{"formula": "ceria (cerium dioxide)", "case": "(111) surface plane, 6.2 Å film", "xc": "HSE06", "mean distance to the closest neighbouring atom [Å]": 2.279, "film thickness (nucleus to nucleus) [Å]": 4.560, "minimum interatomic distance [Å]": 2.255}
{"formula": "Ag3 Cu1 (11-20)", "sg": "P-6m2", "case": "8.4 Å film", "xc": "r2SCAN", "mean distance to the closest neighbouring atom [Å]": 2.607, "film thickness (nucleus to nucleus) [Å]": 7.111, "minimum interatomic distance [Å]": 2.385}
{"formula": "Al1 Au1 C2 Nb4 (11-20)", "sg": "P-6m2", "case": "7.8 Å film", "xc": "r2SCAN", "mean distance to the closest neighbouring atom [Å]": 2.287, "film thickness (nucleus to nucleus) [Å]": 6.245, "minimum interatomic distance [Å]": 2.057}
{"formula": "Rh1 Sn4 (101)", "sg": "P4/nbm", "case": "8.5 Å film", "xc": "r2SCAN", "mean distance to the closest neighbouring atom [Å]": 2.659, "film thickness (nucleus to nucleus) [Å]": 7.100, "minimum interatomic distance [Å]": 2.600}
{"formula": "Be1 Cd4 S1 Se4 (11-20)", "sg": "R3m", "case": "6.2 Å film", "xc": "HSE06", "mean distance to the closest neighbouring atom [Å]": 2.443, "film thickness (nucleus to nucleus) [Å]": 4.708, "minimum interatomic distance [Å]": 2.156}
{"formula": "indium bismuthide (InBi)", "sg": "P-6m2", "case": "(11-20) surface plane, 12.0 Å film", "xc": "r2SCAN", "mean distance to the closest neighbouring atom [Å]": 3.192, "film thickness (nucleus to nucleus) [Å]": 10.06, "minimum interatomic distance [Å]": 3.081}
{"formula": "B3 Fe1 Mn1 (001)", "sg": "Cmcm", "case": "10.3 Å film", "xc": "r2SCAN", "mean distance to the closest neighbouring atom [Å]": 1.896, "film thickness (nucleus to nucleus) [Å]": 8.945, "minimum interatomic distance [Å]": 1.653}
{"formula": "Ag5 La1 Zn7 (100)", "sg": "C2", "case": "9.1 Å film", "xc": "PBEsol", "mean distance to the closest neighbouring atom [Å]": 2.621, "film thickness (nucleus to nucleus) [Å]": 9.113, "minimum interatomic distance [Å]": 2.533}